Calculated properties

When polar orthorhombic (Pca21) HfO₂ with La on 6.25% of the cation sites and compensating vacancies on 1.56% of the O sites ((001) layer biaxially strained by +3%, one Hf₃₀La₂O₆₃ quasirandom cell, no configurational averaging) is calculated with DFT (LDA) (remark: not checked against measurements), the computed band gap (counting any defect levels) is 3.4 eV.
We ran DFT-r2SCAN on α-In₂Se₃-type GaInTe₃ QL, atomic order Te-Ga-Te-In-Te (bottom first) (polarization-flipped form with the fourfold metal on top, at the lattice of the polar form with the fourfold metal at the bottom) (remark: not checked against measurements; the reversed form is unstable) and found that its computed band gap is 0.5 eV.
We ran DFT (LDA) on a parallel bilayer of H-WTe2 on HfS2 in AbC AbA stacking (sites lettered from the bottom, anions in capitals, strained to a common lattice) (remark: not checked against measurements; rough, as the gap is nearly or fully closed; a negative gap means that bands overlap) and found that its computed band gap is 0.0 eV.
When antipolar Pbca-HfO₂ with 6.25% of the host cations replaced by aluminum and 3.12% by tungsten (zero stress, one Hf₂₉Al₂WO₆₄ special quasirandom structure (SQS)) is calculated with DFT (LDA) (remark: not checked against measurements), the computed band gap (counting any defect levels) is 2.6 eV.
When BaTiO₃ perovskite (pseudomorphic (001) layer on LaNiO₃, P4mm symmetry) is calculated with G0W0@PBEsol on r2SCAN+rVV10 geometries (remark: not checked against measurements), the computed band gap is 4.0 eV.
When polar orthorhombic (Pca21) Hf₀.₅Zr₀.₅O₂ with Sr on 3.12% of the cation sites and compensating vacancies on 1.56% of the O sites (uniform switching with polar-spacer interchange, (001) film, ε_biax = -1%, one quasirandom Zr₁₆Hf₁₅SrO₆₃ cell) is calculated with HSE06 on r2SCAN+rVV10 geometries, the computed band gap (at the transition state) is 5.4 eV.
When layered hexagonal AlN co-doped with 8.33 cat% Zn and 8.33 cat% Hf, held flat (+1% biaxial strain relative to the wurtzite phase's (0001) plane, one Al₄₀Zn₄Hf₄N₄₈ SQS cell) is calculated with DFT-r2SCAN (remark: the same calculation in HSE06 missed its lab check), the computed band gap (counting any defect levels) is 2.6 eV.
We ran HSE06 on r2SCAN+rVV10 geometries on rock salt Al0.67Sc0.33N with Zn on 2.08% of the cation sites and O on 2.08% of the anion sites (stress-free, one quasi-random Al31Sc16ZnN47O cell) (remark: this method missed its lab check) and found that its computed band gap (counting any defect levels) is 2.7 eV.
We ran HSE06 on r2SCAN+rVV10 geometries on o-ZrO₂ (Pca2_1) anion-doped with Se on 6.25% of the anion sublattice (unstrained Zr₃₂O₆₀Se₄ supercell) (remark: not checked against measurements) and found that its computed band gap (counting any defect levels) is 3.2 eV.
We ran DFT-HSE06 on monoclinic (P21/c) ZrO2 with Al on 12.5% of the cation sites and compensating vacancies on 3.12% of the O sites, with the dopants filling adjacent cation planes in turn, normal to the polar phase's c axis (stress-free, Zr28Al4O62 cell) (remark: not checked against measurements; the monoclinic phase is strongly distorted) and found that its computed band gap (counting any defect levels) is 5.5 eV.
We ran r2SCAN+rVV10 on In-doped rutile TiO₂ with 2 In replacing Ti and 1 O vacancy per 16 formula units (lowest-energy configuration found, zero stress, space group P1) (remark: not checked against measurements; the rutile cell can't hold a distortion that may lower it) and found that its computed band gap is 2.5 eV.
When antipolar orthorhombic (Pbca) ZrO₂ doped with 6.25 cat.% La, charge-compensated by oxygen vacancies on 1.56% of the O sites (in-plane lattice fixed to the polar phase's (001) plane at +1% biaxial strain, most stable orientation of this phase, one Zr₃₀La₂O₆₃ special quasirandom structure) is calculated with HSE06 on r2SCAN+rVV10 geometries (remark: not checked against measurements), the computed band gap (counting any defect levels) is 5.0 eV.
When ZrO₂ in the polar orthorhombic Pca2_1 structure with N substituted on 3.12% and Cl on 3.12% of the anion sites (unstrained Zr₃₂O₆₀N₂Cl₂ supercell) is calculated with DFT-HSE06 (remark: not checked against measurements), the computed band gap (counting any defect levels) is 5.0 eV.
We ran DFT-r2SCAN on α-In₂Se₃-type GaInS₃ QL, atomic order S-Ga-S-In-S (bottom first) (polarization-flipped form with the fourfold metal on top, at the lattice of the polar form with the fourfold metal at the bottom) (remark: not checked against measurements) and found that its computed band gap is 2.0 eV.
We ran DFT-HSE06 on ZnS (wurtzite), Mg content 33.3% of cation sites (zero stress, one Zn₃₂Mg₁₆S₄₈ special quasirandom structure (SQS)) (remark: this method missed its lab check) and found that its computed band gap (counting any defect levels) is 3.7 eV.
We ran HSE06 on r2SCAN+rVV10 geometries on polar orthorhombic (Pca21) ZrO₂ with La on 6.25% of the cation sites and Ta on 6.25% of the cation sites (ε = 0% (biaxial), (001) film, Zr₂₈La₂Ta₂O₆₄ SQS supercell, uniform P reversal along the tetragonal-mediated path) and found that its computed band gap (at the transition state) is 5.4 eV.
When wurtzite GaN with Be on 16.7% of the cation sites and Ge on 16.7% of the cation sites (stress-free, one quasi-random Ga32Be8Ge8N48 cell, uniform polarization reversal through the layered hexagonal structure) is calculated with HSE06 on r2SCAN+rVV10 geometries, the computed band gap (at the transition state) is 2.2 eV.
When layered hexagonal (held flat) GaN with Li on 2.08% of the cation sites and Si on 4.17% of the cation sites (stress-free, one quasi-random Ga45Si2LiN48 cell) is calculated with DFT-r2SCAN (remark: the same calculation in HSE06 missed its lab check), the computed band gap (counting any defect levels) is 1.8 eV.
When polar orthorhombic (Pca2_1) HfO₂, Ca on 3.12% of cation sites, compensating O vacancies on 1.56% of O sites, uncompensated O vacancies on 1.56% of O sites (zero stress, one Hf₃₁CaO₆₂ special quasirandom structure (SQS)) is calculated with DFT-PBEsol (remark: not checked against measurements), the computed band gap (counting any defect levels) is 1.6 eV.
When polar orthorhombic (Pca21) Hf0.5Zr0.5O2 with Sn on 6.25% of the cation sites ((111) film at +2% biaxial strain, one quasi-random Hf15Zr15Sn2O64 cell, uniform polarization reversal with oxygen crossing the cation planes, through Pbcm) is calculated with HSE06 on r2SCAN+rVV10 geometries, the computed band gap (at the transition state) is 5.2 eV.
When layered hexagonal GaN co-doped with 12.5 cat% Ca and 12.5 cat% Ge, held flat (zero stress, one Ga₃₆Ca₆Ge₆N₄₈ special quasirandom structure (SQS)) is calculated with DFT (LDA) (remark: the same calculation in HSE06 missed its lab check), the computed band gap (counting any defect levels) is 1.1 eV.
We ran DFT (LDA) on antipolar orthorhombic (Pbca) Hf₀.₅Zr₀.₅O₂ doped with 6.25 cat.% Lu, charge-compensated by oxygen vacancies on 1.56% of the O sites (in-plane lattice fixed to the polar phase's (111) plane at 0% biaxial strain, most stable orientation of this phase, one Hf₁₅Zr₁₅Lu₂O₆₃ special quasirandom structure) (remark: not checked against measurements) and found that its computed band gap (counting any defect levels) is 3.5 eV.
We ran HSE06 on r2SCAN+rVV10 geometries on polar orthorhombic (Pca21) HfO₂ with In on 6.25% of the cation sites and compensating vacancies on 1.56% of the O sites (biaxially strained (-2%) (001) film, single Hf₃₀In₂O₆₃ SQS, coherent polarization reversal, O-crossing path through Pbcm (cation planes traversed)) and found that its computed band gap (at the transition state) is 4.9 eV.
When monoclinic Hf₀.₅Zr₀.₅O₂ (P21/c) alloyed with Mg and Ta at 3.12% and 6.25% of the metal sites, respectively (zero stress, one Zr₁₅Hf₁₄Ta₂MgO₆₄ special quasirandom structure (SQS)) is calculated with HSE06 on r2SCAN+rVV10 geometries (remark: not checked against measurements), the computed band gap (counting any defect levels) is 5.2 eV.
When the tetragonal (P42/nmc) phase of HfO₂ doped with Sc on 12.5% of cation sites, with 3.12% of the O sites vacant for charge compensation (in-plane lattice fixed to the polar phase's (001) plane at 0% biaxial strain, most stable orientation of this phase, one Hf₂₈Sc₄O₆₂ special quasirandom structure) is calculated with r2SCAN+rVV10 (remark: not checked against measurements; the tetragonal cell is distorted, and is tetragonal only on average), the computed band gap (counting any defect levels) is 4.7 eV.
When layered hexagonal GaN co-doped with 12.5 cat% Li and 25 cat% Ti, held flat (zero stress, one Ga₃₀Ti₁₂Li₆N₄₈ special quasirandom structure (SQS)) is calculated with HSE06 on r2SCAN+rVV10 geometries (remark: this method missed its lab check), the computed band gap (counting any defect levels) is 2.3 eV.
We ran DFT-HSE06 on polar orthorhombic (Pca21) Hf₀.₅Zr₀.₅O₂ with Ge on 3.12% of the cation sites and Ce on 3.12% of the cation sites (zero stress, one Hf₁₅Zr₁₅GeCeO₆₄ special quasirandom structure (SQS)) (remark: not checked against measurements) and found that its computed band gap (counting any defect levels) is 4.1 eV.
When wurtzite ZnO co-doped with Na (16.7% of cation sites) and In (16.7% of cation sites) (zero stress, one Zn₃₂Na₈In₈O₄₈ special quasirandom structure (SQS)) is calculated with DFT-PBEsol (remark: the same calculation in HSE06 missed its lab check), the computed band gap (counting any defect levels) is 0.1 eV.
We ran HSE06 on r2SCAN+rVV10 geometries on monoclinic HfO₂ (P21/c) alloyed with Y and V at 9.38% and 9.38% of the metal sites, respectively (zero stress, one Hf₂₆Y₃V₃O₆₄ special quasirandom structure (SQS)) (remark: not checked against measurements) and found that its computed band gap (counting any defect levels) is 3.3 eV.
When Y/Al co-doped BaTiO₃ perovskite (1 Y replacing Ba and 1 Al replacing Ti per 8 f.u.) (single SQS, zero stress, space group Cm) is calculated with r2SCAN+rVV10 (remark: not checked against measurements), the computed band gap is 2.5 eV.
We ran HSE06 on r2SCAN+rVV10 geometries on layered hexagonal (held flat) AlN with Zr on 6.25% of the cation sites and compensating vacancies on 2.08% of the cation sites (clamped to the wurtzite phase's (0001) plane at -1% biaxial strain, one quasi-random Al44Zr3N48 cell) (remark: this method missed its lab check) and found that its computed band gap (counting any defect levels) is 3.6 eV.
When monolayer GaSe-type AlSe on a polar monolayer of α-In2Se3-type Ga2Se3 (1×1 on 1×1 cells, the polar layer strained to fit, the polar layer's dipole away from GaSe-type AlSe, which lies on its sixfold side) is calculated with rev-vdW-DF2 with spin-orbit coupling (remark: not checked against measurements), the computed band gap is 0.9 eV.